crystal; space group; method; remark; structural energy difference relative to the I4/mcm form [meV atom⁻¹]
rhombohedral lanthanum aluminum oxide; -; LDA; doubtful: it includes the strain energy of another functional's geometry; 0.33
TlAlH4; P4/mmm, No. 123; PW91; doubtful: it includes the strain energy of another functional's geometry; 2.20